Calculated properties

* Au₃AgSc in Cm, #8: r²SCAN average Bader volume of Sc 10.3 Å³, average Bader volume of Ag 16.9 Å³, average Bader volume of Au 20.4 Å³
* Ta₃Si in I4̄, #82: r²SCAN reflectivity at 450 nm 51 %, reflectivity at 550 nm 53 %, reflectivity at 633 nm 56 %, reflectivity at 650 nm 56 %
* InTi₂Hf₃ in Cmmm, #65: r²SCAN (remark: metallic, and in good metals electrons carry most of the heat) bulk/shear modulus ratio 2.86, longitudinal acoustic velocity 3.91 km s⁻¹, transverse speed of sound 1.91 km s⁻¹, mean sound velocity v_m 2.15 km s⁻¹, θ_Debye 233 K, minimum lattice thermal conductivity κ_min 0.57 W/m·K
* ZnRhCaGe₂ in I4̄m2, #119: r²SCAN bulk modulus K 92 GPa
* K2NaBiO4 in I-4: HSE calculated band-gap energy 3.21 eV
* Ga₆IrRuBa₂ in Fm3̄m, #225: r²SCAN absorption cross section per particle volume (C_abs/V) for a small sphere immersed in water, 400 to 700 nm 10 μm²/μm³, absorption cross section per particle volume (C_abs/V) for a small sphere immersed in water, 700 to 1350 nm 4.7 μm²/μm³
* GaRu₃Nb₂ in Cmmm, #65: r²SCAN Nb 4d electron count per atom (filled states) 4.0, occupied Nb 4d band center relative to the Fermi level -3.76 eV, Ru 4d electron count per atom (filled states) 7.3, occupied Ru 4d band center relative to the Fermi level -3.44 eV, Ga 4s electron count per atom (filled states) 1.0, occupied Ga 4s band center relative to the Fermi level -8.11 eV
* W₄V₅Ta in P4/mmm, #123: r²SCAN position of the reflectivity dip 400 nm, reflectance R(λ_dip) 52 %
* InBi₂SrO₆ in R3, #146: r²SCAN average volume per atom 15.5 Å³ per atom
* AgPuO(PO4) in C2/c: r²SCAN+U d_NN(P–O) 1.54 angstrom, d_NN(Pu–O) 2.13 angstrom, d_NN(Ag–O) 2.17 angstrom
* AuLaO₂ in Immm, #71: r²SCAN + SOC r2SCAN band gap with spin-orbit coupling 1.36 eV
* HgLaFrSe₃ in Cmcm, #63: r²SCAN+rVV10 energy above the convex hull 0.0 meV per atom, mass density 6.54 g/cm³, spin-orbit-corrected formation energy per atom -1.504 eV per atom
* CsCrTiF6 in C2: r²SCAN+U shifted to the HSE06 gap static index of refraction (electronic only) 1.53, clamped-ion dielectric permittivity ε(∞) 2.35, n at 589 nm 1.57, optical anisotropy Δn in the long-wavelength limit 0.041, Δn at 589 nm 0.064, ν_d 14
* ErAl₃ (erbium trialuminide) in R3̄m, #166: r²SCAN real part of the dielectric function at 633 nm -1.1, absorptive part ε_2 of the complex permittivity for 633 nm light 33
* NpLiRbSe₃ in P2₁/m, #11: r²SCAN+rVV10 ΔH_f -1.58 eV per atom
* Zn₂NaCsP₂ in P3̄m1, #164: r²SCAN non-SOC r2SCAN band gap 0.91 eV